DFT results

At the harmonic transition-state theory on rev-vdW-DF2 level, the surface step SiCl₃OC(CH₃)(CHC(CH₃)(O))* → Cl* + SiCl₂OC(CH₃)(CHC(CH₃)(O))* on Ni/Si-terminated NiSi (010) (cell setting b < a < c) (remark: this method missed its lab check on barriers; a lower, chelated state may have been missed) shows a log10(kf/s⁻¹) at 200 °C of 5.9, a log10(kf/s⁻¹) at 300 °C of 7.1 and a log10(kf/s⁻¹) at 400 °C of 8.0.
At the harmonic transition-state theory on optB88-vdW//rev-vdW-DF2 level, the Pt(111) surface step *Pt(acac)2 → *Pt(CH₃C(O)CHC(CH₂)O)(acac) + *H (acac: acetylacetonate) (remark: the same calculation in rev-vdW-DF2 missed its lab check on barriers) shows a log10(kf/s⁻¹) at 200 °C of 4.1, a log10(kf/s⁻¹) at 300 °C of 5.5, a log10(kf/s⁻¹) at 400 °C of 6.5, a log10 of the reverse rate constant in s⁻¹ at 300 °C, per site at unit coverages of 4.0 and a log10 of the probability of reaction per surface impingement from the gas at 300 °C of 0.0.
According to harmonic transition-state theory on optB88-vdW//rev-vdW-DF2, the elementary step Zn(C₂H₅)₂* + * → Zn(C₂H₅)* + C₂H₅* on Ni(111) (remark: the same calculation in rev-vdW-DF2 missed its lab check on barriers; it probably has a faster way to split; no saddle, as the path falls straight to the products) has a log10(kf/s⁻¹) at 200 °C of 11.3, a log10(kf/s⁻¹) at 300 °C of 11.4, a log10(kf/s⁻¹) at 400 °C of 11.5, a log10 of the reverse rate constant in s⁻¹ at 300 °C, per site at unit coverages of 4.1 and a log10 of the probability of reaction per surface impingement from the gas at 300 °C of 0.0.
At the harmonic transition-state theory on optB88-vdW//rev-vdW-DF2 level, the MoO₂* → MoO* + O* step on Mo₃Si(110) with Si termination and 11.8 O per nm² preadsorbed (1.35 nm² cell) (remark: the same calculation in rev-vdW-DF2 missed its lab check on clean surfaces' barriers; the surface itself rearranges; the layer rearranges into a higher form than its reference, and a lower one may exist; the layer has a lower arrangement that the search missed) shows a log10(kf/s⁻¹) at 200 °C of -1.1, a log10(kf/s⁻¹) at 300 °C of 1.4 and a log10(kf/s⁻¹) at 400 °C of 3.1.
At the harmonic transition-state theory on rev-vdW-DF2 level, the reaction Ir(MeCp)(chd)* → Ir(cyclo[C(CH2)CHCHCHCH])(chd)* + H* on Ir(211) precovered with 7.7 O per nm² (1.82 nm² cell, chd: 1,3-cyclohexadiene) (remark: this method missed its lab check on clean surfaces' barriers; an adsorbate's ring lies on the surface, and has nearly left its metal; an adsorbed state may be short-lived; may be too fast, as any rise to the separated fragments isn't counted) shows a log10(kf/s⁻¹) at 200 °C of 1.4, a log10(kf/s⁻¹) at 300 °C of 3.3 and a log10(kf/s⁻¹) at 400 °C of 4.7.
According to harmonic transition-state theory on r2SCAN+rVV10//rev-vdW-DF2, Ti(N(CH₃)₂)4(ads) → Ti(N(CH₃)₂)3(ads) + N(CH₃)₂(ads) on C54-TiSi₂(111) (Si termination) precovered with 5.5 I atoms per nm² (1.82 nm² cell) (remark: the same calculation in rev-vdW-DF2 missed its lab check on clean surfaces' barriers; the barrier may be too high, as the path starts above the reactants' lowest state; the layer rearranges into a higher form than its reference, and a lower one may exist; may be too fast, as any rise to the separated fragments isn't counted) has a log10(kf/s⁻¹) at 200 °C of 5.9, a log10(kf/s⁻¹) at 300 °C of 6.6 and a log10(kf/s⁻¹) at 400 °C of 7.1.
According to harmonic transition-state theory on RPBE//rev-vdW-DF2, the reaction CoCp(CO)2* → Co(CO)2* + (Cp)* on Co(0001) (remark: the path may rise further; only an estimate, as no saddle converged) has a log10(kf/s⁻¹) at 200 °C of -4.3, a log10(kf/s⁻¹) at 300 °C of -1.2, a log10(kf/s⁻¹) at 400 °C of 0.9, a log10 of the reverse rate constant in s⁻¹ at 300 °C, per site at unit coverages of -1.0 and a log10 of the probability of reaction per surface impingement from the gas at 300 °C of -16.2.
According to harmonic transition-state theory on rev-vdW-DF2, the reaction CuCl* → Cu* + Cl* on Al/Cu-terminated η2-CuAl(001) (axes b < c < a) (remark: this method missed its lab check on barriers) has a log10(kf/s⁻¹) at 200 °C of 8.0, a log10(kf/s⁻¹) at 300 °C of 8.8, a log10(kf/s⁻¹) at 400 °C of 9.3, a log10 of the reverse rate constant in s⁻¹ at 300 °C, per site at unit coverages of 10.3 and a log10 of the probability of reaction per surface impingement from the gas at 300 °C of 0.0.
At the harmonic transition-state theory on optB88-vdW//rev-vdW-DF2 level, the reaction Si2Cl6* → 2 SiCl3* on Co/Si-terminated CoSi(100) precovered with 2.6 acac per nm² (1.56 nm² cell, acac: acetylacetonate) (remark: the same calculation in rev-vdW-DF2 missed its lab check on clean surfaces' barriers; a lower path, on which other bonds change too, may exist; may be too fast, as any rise to the separated fragments isn't counted) shows a log10(kf/s⁻¹) at 200 °C of -11.4, a log10(kf/s⁻¹) at 300 °C of -7.4, a log10(kf/s⁻¹) at 400 °C of -4.6 and a log10(sr) at 300 °C, with sr the reactive sticking coefficient without blocking by the layer of -18.2.
According to harmonic transition-state theory on RPBE//rev-vdW-DF2, the reaction HCHO* → CH2* + O* on Ru(0001) precovered with 9.8 CO per nm² (1.02 nm² cell) has a log10(kf/s⁻¹) at 200 °C of -1.3, a log10(kf/s⁻¹) at 300 °C of 1.0, a log10(kf/s⁻¹) at 400 °C of 2.7 and a log10 of the reverse rate constant in s⁻¹ at 300 °C, per site at unit coverages of -3.0.
According to harmonic transition-state theory on rev-vdW-DF2, the reaction CCHCC* → CHCC* + C* on Al/Cu-terminated θ-CuAl₂(101) (remark: this method missed its lab check on barriers; the surface itself rearranges) has a log10(kf/s⁻¹) at 200 °C of 3.0, a log10(kf/s⁻¹) at 300 °C of 4.9, a log10(kf/s⁻¹) at 400 °C of 6.2 and a log10 of the reverse rate constant in s⁻¹ at 300 °C, per site at unit coverages of 3.3.
At the harmonic transition-state theory on r2SCAN+rVV10//rev-vdW-DF2 level, the reaction Hf(HCl)Cp(NH)Cl* → HfCp(NH)Cl* + HCl* on Hf/N-terminated HfN(100) (remark: the same calculation in rev-vdW-DF2 missed its lab check on barriers; only an estimate, as no saddle converged; a reactant or product has no intact minimum) shows a log10(kf/s⁻¹) at 200 °C of 10.3, a log10(kf/s⁻¹) at 300 °C of 10.6 and a log10(kf/s⁻¹) at 400 °C of 10.9.
At the harmonic transition-state theory on r2SCAN+rVV10//rev-vdW-DF2 level, the decomposition of surface-bound Rh(CH₂CHCH₂)(CO)₂ to surface-bound Rh(CH₂CHCH)(CO)₂ and H on Rh(111) with 6.0 coadsorbed NH per nm² (1.01 nm² cell) (remark: the same calculation in rev-vdW-DF2 missed its lab check on clean surfaces' barriers; the layer rearranges into a higher form than its reference, and a lower one may exist; the slab's lower magnetic state isn't used; may be too fast, as any rise to the separated fragments isn't counted) shows a log10(kf/s⁻¹) at 200 °C of 4.3, a log10(kf/s⁻¹) at 300 °C of 5.8, a log10(kf/s⁻¹) at 400 °C of 6.8 and a log10(sr) at 300 °C, with sr the reactive sticking coefficient without blocking by the layer of 0.0.
At the harmonic transition-state theory on RPBE//rev-vdW-DF2 level, the reaction Ni(iPr-dad)2* → Ni(CH3CH(CH3)NCHCHNC(CH3)CH3)(iPr-dad)* + H* on Al-terminated Ni2Al3(10-11) (iPr-dad: 1,4-diisopropyl-1,4-diazabutadiene) (remark: a reactant or product has no intact minimum) shows a log10(kf/s⁻¹) at 200 °C of 2.0, a log10(kf/s⁻¹) at 300 °C of 3.7, a log10(kf/s⁻¹) at 400 °C of 4.9 and a log10 of the probability of reaction per surface impingement from the gas at 300 °C of -15.2.
According to harmonic transition-state theory on r2SCAN+rVV10//rev-vdW-DF2, the reaction MoH2Cp2* → MoHCp2* + H* on Mo/N-terminated β-Mo2N(001) (remark: the same calculation in rev-vdW-DF2 missed its lab check on barriers; an adsorbate's ring lies on the surface, and has nearly left its metal; it probably has a faster way to split) has a log10(kf/s⁻¹) at 200 °C of 9.1, a log10(kf/s⁻¹) at 300 °C of 9.8, a log10(kf/s⁻¹) at 400 °C of 10.4 and a log10 of the reverse rate constant in s⁻¹ at 300 °C, per site at unit coverages of 11.0.
At the harmonic transition-state theory on optB88-vdW//rev-vdW-DF2 level, the reaction SiH3Cl* → SiH3* + Cl* on Si-terminated tetragonal WSi2(112) precovered with 8.0 Cl per nm² (1.24 nm² cell) (remark: the same calculation in rev-vdW-DF2 missed its lab check on clean surfaces' barriers; the surface itself rearranges; the layer has a lower arrangement that the search missed; may include a further rebuilding of the surface) shows a log10(kf/s⁻¹) at 200 °C of -12.2, a log10(kf/s⁻¹) at 300 °C of -8.1 and a log10(kf/s⁻¹) at 400 °C of -5.2.